DFT results

TeS2 (tellurium disulfide) (No. 194) was studied in HSE06+D3(BJ), where its E_f equals 0.33 eV/atom.
Within optPBE-vdW, Sr2Ag2TiSe5 (No. 12) (remark: doubtful: it includes the strain energy of another functional's geometry) is found to have an E_f of -1.17 eV/atom.
Within rVV10, C22H32Se4 (P-1) is found to have an E_f of -0.08 eV/atom.
Ti2VS2Se4 (No. 156) was studied in DFT (LDA) (remark: doubtful: it includes the strain energy of another functional's geometry), where its E_f equals -0.96 eV/atom.
Sc3Sb2Te (No. 15) was studied in optB88-vdW (remark: doubtful: it includes the strain energy of another functional's geometry), where its E_f equals -1.10 eV/atom.
In7P5As2 (No. 119) was studied in MACE-MPA-0+D3(BJ) (machine-learned potential), where its E_f equals -0.18 eV/atom.
Within DFT-r2SCAN, Ba2Lu2O5 (Ima2) is found to have an E_f of -3.41 eV/atom.
PdAuAg2Ga6 (P2) was studied in SCAN (remark: doubtful: it includes the strain energy of another functional's geometry), where its E_f equals -0.13 eV/atom.
NaHF2 (sodium hydrogen difluoride) (No. 166) was studied in DFT-r2SCAN, where its E_f equals -2.41 eV/atom. As measured, it has a formation enthalpy of -216.6 kcal/mol (298 K).
Within DFT-PBEsol, Cu2In (C2/m) is found to have an E_f of 0.05 eV/atom. As measured, Cu2In (η, P63/mmc) has a formation enthalpy of -24 kJ/mol.
CdPb3S3Se (No. 160) was studied in SevenNet-l3i5 (machine-learned potential), where its E_f equals -0.53 eV/atom.
BaRh3Ni2 (No. 191) was studied in DFT-HSE06, where its E_f equals 0.02 eV/atom.
Within OFR2, MgRu4Ga3 (No. 166) (remark: doubtful: it includes the strain energy of another functional's geometry) is found to have an E_f of -0.19 eV/atom.
Within DFT-HSE06, PdNi3 (I4/mmm) (remark: doubtful: the reference from which the result counts may be unsound) is found to have an E_f of -0.14 eV/atom.
Within DFT (LDA), K2SrPbI6 (No. 225) (remark: doubtful: it includes the strain energy of another functional's geometry) is found to have an E_f of -1.53 eV/atom.
TaTi3C2Si2 (No. 25) was studied in PET-OMat-S (machine-learned potential), where its E_f equals -0.32 eV/atom.
SnO2 (stannic oxide) (No. 61) was studied in rSCAN, where its E_f equals -1.91 eV/atom. When SnO2 (tetragonal, P42/mnm) is measured, the formation enthalpy is -580.7 kJ/mol, or -2.006 eV/atom (298 K).
SrCd2Bi2 (No. 164) was studied in MACE-MPA-0 (machine-learned potential), where its E_f equals -0.39 eV/atom.
Ba2SBr2 (No. 166) was studied in r2SCAN+rVV10, where its E_f equals -2.54 eV/atom.
Within SevenNet-0 (machine-learned potential), FeTe5 (No. 65) (remark: doubtful: it relaxed to a cell whose proportions differ from the given one's by over 8%) is found to have an E_f of 0.01 eV/atom.
Ca3SnSe4 (No. 123) was studied in DFT-PBEsol, where its E_f equals -1.63 eV/atom.
Ti2SiCrC4 (P3m1) was studied in MACE-MPA-0 (machine-learned potential), where its E_f equals 0.02 eV/atom.
Sc2Hf2Pd9Pt3 (No. 42) was studied in r2SCAN-L (remark: doubtful: it includes the strain energy of another functional's geometry), where its E_f equals -0.91 eV/atom.
CrV3P4 (No. 6) was studied in DFT-PBEsol, where its E_f equals -0.85 eV/atom.